Crystal; Case; Functional; Remark; Result
CH2C(C)CH2* + O* → CH2C(C)CH* + OH* step on the (0001) surface of Ru; -; RPBE//rev-vdW-DF2; not checked against measurements; ΔE_r (each adsorbed species calculated separately) 0.86 eV
amorphous Al2SiO5; reaction Si-O + HF → Si-F + H-O of one molecule with one Si-O bond, at one 1.61 Å bond picked for a low product, with the attacked Si bonded to 4 O, and the leaving O to 1 Si and 1 Al at an angle of 155° to the bond; rev-vdW-DF2 on r2SCAN+rVV10 geometries; "the same calculation in r2SCAN+rVV10 missed its lab check on reaction energies; a learned potential made the glass; other bonds change too; the search is unsure in glasses with a metal; the molecule splits at another bond first"; Δ_rE relative to the infinitely separated molecule and glass, negative if exoergic -0.97 eV
NH2/NH-terminated amorphous Si3N4 (4.3 NH2/nm², 4.3 NH/nm²); "reaction RuCpEt(CO)2 → Ru(C5H5)Et(CO)* + CO (RuCpEt(CO)2 = dicarbonyl(cyclopentadienyl)(ethyl)ruthenium) at a full inhibitor layer of acetylacetone (enol) (bound by Hacac + NH2* → C5H7O2* + NH3; 3.4 per nm²), less one molecule per cell,, 1.16 nm² surface unit cell"; rev-vdW-DF2//r2SCAN+rVV10; "not checked against measurements; its edge-sharing tetrahedra may be unusually reactive; one patch of a glass that a learned potential made; the slab has a lower form"; "ΔE_rxn (separated reactants → adsorbed products) 2.30 eV; overall energy change of reaction from isolated reactants to isolated products 2.35 eV"
W(C2H5)F3* fragmentation step giving WF3* + C2H5* on an W(110) slab; -; rev-vdW-DF2; this method puts whole depositions too far uphill; ΔE_r (each adsorbed species calculated separately) -0.51 eV
SiH2Cl2(ads) → SiH2Cl(ads) + Cl(ads) on NiSi(111) with mixed Ni/Si termination; -; optB88-vdW//rev-vdW-DF2; not checked against measurements; ΔE_r (each adsorbed species calculated separately) -1.31 eV
NH3* + O* → NH2* + OH* on Si-terminated NbSi2(10-12); -; r2SCAN+rVV10//rev-vdW-DF2; "not checked against measurements; the surface itself rearranges"; ΔE_r (each adsorbed species calculated separately) -0.32 eV
Si(111), with one H on each top Si atom; etch step (*Si)SiBr3 → *SiBr + SiBr2(g) (SiBr2 leaving), 1.15 nm² cell; rev-vdW-DF2//r2SCAN+rVV10; not checked against measurements; surface reaction energy before product desorption 1.18 eV
dissociation of adsorbed CH2CH into C2H2* and H* on Si-terminated Mo3Si(110); -; RPBE//rev-vdW-DF2; not checked against measurements; ΔE_r (each adsorbed species calculated separately) 0.45 eV
the reaction Ti(NH2)Cl4* → Ti(HCl)(NH)Cl3* on N/Ti-terminated TiN(100); -; r2SCAN+rVV10//rev-vdW-DF2; this method puts whole depositions too far uphill; ΔE_r (each adsorbed species calculated separately) 1.38 eV
Rh(CH2CHCH2)(CO)2* fragmentation step giving Rh(CO)2* + CH2CHCH2* on an Rh(211) slab; -; r2SCAN+rVV10//rev-vdW-DF2; "this method puts whole depositions too far uphill; the slab's lower magnetic state isn't used"; ΔE_r (each adsorbed species calculated separately) -0.42 eV
the reaction MoO2Br2* → MoOBr2* + O* on Si-terminated tetragonal MoSi2(112); -; rev-vdW-DF2; this method puts whole depositions too far uphill; ΔE_r (each adsorbed species calculated separately) -0.57 eV
methylated a-SiO2 (SiOCH model) with 2.8 Si-CH3 and 1.4 OH per nm²; reaction Co(CO)3(NO) → Co(CO)2(NO)* + CO, 1.45 nm² surface unit cell; optB88-vdW//r2SCAN+rVV10; "not checked against measurements; one patch of a glass that a learned potential made; the slab may have a lower form"; "ΔE_rxn (separated reactants → adsorbed products) 0.47 eV; overall energy change of reaction from isolated reactants to isolated products 0.93 eV; by-product desorption energy 0.46 eV"
the reaction ScCl3* + H* → ScCl2* + HCl* on Al/Sc-terminated Al3Sc(111); -; r2SCAN+rVV10//rev-vdW-DF2; this method puts whole depositions too far uphill; ΔE_r (each adsorbed species calculated separately) 2.58 eV
C6H6* dissociation to cyclo[CCHCHCHCHCH]* and H* over Mo(110); -; RPBE//rev-vdW-DF2; not checked against measurements; ΔE_r (each adsorbed species calculated separately) 0.23 eV
bare GaN(11-20) surface; reaction Be (adatom) + Ga (top layer) → Be (top layer) + Ga (adatom) (an adatom's exchange into the top layer), surface cell area 1.14 nm²; r2SCAN+rVV10; not checked against measurements; reaction energy -1.82 eV
reaction P2* → 2 P* on Si-terminated TaSi2(10-12); -; r2SCAN+rVV10//rev-vdW-DF2; "not checked against measurements; the surface itself rearranges"; ΔE_r (each adsorbed species calculated separately) -0.11 eV
otherwise clean germanium(001)-2×1 with one phosphorus atom bonded to the first atom as its dimer partner; reaction H* + H* → H2(g) (recombinative desorption) at neighbouring atoms of two dimers in one row (Ge-H and Ge-H), surface cell area 2.56 nm²; RPBE//r2SCAN+rVV10; not checked against measurements; "reaction energy to the separated products 0.89 eV; ΔE_rxn (adsorbed products, before desorption) 0.90 eV; product desorption energy -0.01 eV"
amorphous Al2O3; reaction Al-O + H2O → Al-OH + H-O of one molecule with one Al-O bond, at one 1.79 Å bond picked as typical, with the attacked Al bonded to 4 O, and the leaving O to 3 Al at angles of 125° and 134° to the bond; r2SCAN+rVV10; "this method missed its lab check on reaction energies; a learned potential made the glass; other bonds change too; the search is unsure in glasses with a metal; the attacked bond doesn't fully break"; Δ_rE relative to the infinitely separated molecule and glass, negative if exoergic 0.42 eV
the reaction CH3NCH* → CH3N* + CH* on Al-terminated Al3Ta(110); -; RPBE//rev-vdW-DF2; not checked against measurements; ΔE_r (each adsorbed species calculated separately) -0.22 eV
hydrogenated amorphous silicon carbide (SiC:H) with 42% H (modelled as Si40C44H60); reaction Si-H + H2 → Si-H + H2 of one molecule with one Si-H bond, at one 1.49 Å bond picked for a low transition state, with the attacked Si bonded to 1 H and 3 C, and the leaving H to 1 Si; r2SCAN on r2SCAN+rVV10 geometries; "the same calculation in r2SCAN+rVV10 missed its lab check on reaction energies; the glass is a bond-switching model; an exchange, so it measures only a rearrangement of the glass"; ΔE_rxn (vs. free molecule + empty glass, by-product removed to the gas phase, negative = favourable) 0.00 eV
amorphous MoO3 with 4.1 OH per nm² (a model of molybdenum's native oxide); reaction Ru(dmbd)(CO)3 → Ru(dmbd)(CO)2* + CO (Ru(dmbd)(CO)3 = tricarbonyl(2,3-dimethylbutadiene)ruthenium), 1.46 nm² cell; r2SCAN+rVV10; "not checked against measurements; one patch of a glass that a learned potential made"; "ΔE_rxn (separated reactants → adsorbed products) -0.10 eV; overall energy change of reaction from isolated reactants to isolated products 0.12 eV; by-product desorption energy 0.21 eV"
the reaction Cu(dmap)2* + H* → Cu(dmap)* + Hdmap* on Cu(111); Hdmap: 1-dimethylamino-2-propanol, dmap: 1-dimethylamino-2-propoxide; rev-vdW-DF2; this method puts whole depositions too far uphill; ΔE_r (each adsorbed species calculated separately) -0.18 eV
the reaction RuCl2(CO)3* → RuCl2(CO)2* + CO* on Al-terminated RuAl(100); -; r2SCAN+rVV10//rev-vdW-DF2; this method puts whole depositions too far uphill; ΔE_r (each adsorbed species calculated separately) -0.09 eV
the reaction HCO* → CH* + O* on Si-terminated PtSi(011) (axes b < a < c); -; RPBE//rev-vdW-DF2; "not checked against measurements; the surface itself rearranges"; ΔE_r (each adsorbed species calculated separately) 0.19 eV
splitting of CHNH* into CH* and NH* on Al-terminated γ-TiAl(110); -; RPBE//rev-vdW-DF2; not checked against measurements; ΔE_r (each adsorbed species calculated separately) -1.24 eV
Co(CH3N(CH3)CH2CHN(CH3)CH3)* → Co* + CH3N(CH3)CH2CHN(CH3)CH3* on the Si-terminated CoSi2(111) surface; -; rev-vdW-DF2; this method puts whole depositions too far uphill; ΔE_r (each adsorbed species calculated separately) 0.27 eV
glassy SiO_x at x = 1.75 (Si40O70 structural model); reaction Si-O + HF → Si-F + H-O of one molecule with one Si-O bond, one site chosen for a low TS energy: bond length 1.65 Å, Si under attack bound to 3 O and 1 Si, departing O bound to 2 Si, ∠Si–O–Si = 135°; r2SCAN+rVV10; "this method missed its lab check on reaction energies; the glass is a bond-switching model"; Δ_rE relative to the infinitely separated molecule and glass, negative if exoergic -0.87 eV
H loss from adsorbed CH2CH to give CH2C* and H* on β-Mo2N(001) with Mo/N termination; -; rev-vdW-DF2; not checked against measurements; ΔE_r (each adsorbed species calculated separately) -0.58 eV
Cl loss from SiCl2F* to give SiClF* and Cl* on Si-terminated C49-TiSi2(021) (a axis shortest, b axis longest); -; r2SCAN+rVV10//rev-vdW-DF2; not checked against measurements; ΔE_r (each adsorbed species calculated separately) -0.61 eV
amorphous HfO2 with 6.7 OH per nm²; "reaction [C2H5O]* + HfCp(NMe2)3 → NMe2* + [C2H5O]Hf(C5H5)(NMe2)2 (HfCp(NMe2)3 = (cyclopentadienyl)tris(dimethylamido)hafnium) at a full inhibitor layer of ethanol (bound by EtOH + OH* → C2H5O* + H2O; 5.9 per nm²), 1.19 nm² cell"; ωB97M-V//r2SCAN+rVV10; "not checked against measurements; one patch of a glass that a learned potential made"; overall energy change of reaction from isolated reactants to isolated products 0.55 eV
reaction Ta(N(CH3)2)(NH2)* → Ta(N(CH3)2)* + NH2* on N-terminated ε-TaN(10-11); -; optB88-vdW//rev-vdW-DF2; this method puts whole depositions too far uphill; ΔE_r (each adsorbed species calculated separately) -0.01 eV
hydrogen-passivated Si0.5Ge0.5(100)-(2×1) surface with a single H on every dimer atom; reaction Mo(CO)6 → Mo(CO)5* + CO, 1.22 nm² surface unit cell; ωB97M-V//r2SCAN+rVV10; "not checked against measurements; one random arrangement of the alloy"; "ΔE_rxn (separated reactants → adsorbed products) 0.00 eV; overall energy change of reaction from isolated reactants to isolated products 0.24 eV; by-product desorption energy 0.24 eV"